Computed values

| compound | symmetry | case | theory | mean atomic volume [Å³ per atom] |
|---|---|---|---|---|
| orthorhombic Si2GeO6 | C222 | +2% equibiaxial strain in (100) | rigid-ion Morse (force field) | 15 |
| orthorhombic SrHg2Si2 | Imm2 | +2.4% equibiaxial strain in (001) | SevenNet-l3i5 (machine-learned potential) | 24 |
| monoclinic PtPd3Ge2Si2 | Pm | - | optB88-vdW | 16 |
| monoclinic Al4PAs2Sb | Cm | - | r2SCAN | 24 |